Calculated properties

Calculations on a neutral Al_{Ga} center in Fe5GaAl2 [I4/mmm, tetragonal] (vs. pure elements, 32 atoms/cell) with PBEsol yield a ΔEf of -0.4 eV.